Calculated properties

With r²SCAN, we obtain for Nb₁₅MgC₈ (Cm) (spin-paired calculation) a density of 7.41 g/cm³, a cohesive energy of 7.13 eV/atom and a states at Fermi level of 0.403 per eV per atom.